Simulation summary

crystal; symmetry; theory; E_f [eV/atom]
As2 Ni2 Sr1; I4/mmm; r²SCAN; -0.73
Cd2Sb2O7; Fd-3m; HSE06; -1.37
Bi1 La3 S6; P21/m; r²SCAN; -1.99
perovskite ytterbium orthochromite; -; r²SCAN+U; -3.00
SiTe; Cmc21; r²SCAN+D4; -0.03
B2 Ba1 Hf1 O6; R-3; HSE06; -3.09
eta-Ti4Zn2N; -; r²SCAN+rVV10; -0.74
La2 Se5 Zr1; Pnma; r²SCAN; -2.08
Mn3Sn2; Pnma; r²SCAN; -0.06
C1 Cr2 Nd1 Si2; P4/mmm; r²SCAN; -0.43
K2PdC2; P-3m1; r²SCAN; -0.07
ordered InSe0.5S2.5; P1; r²SCAN+rVV10; -0.27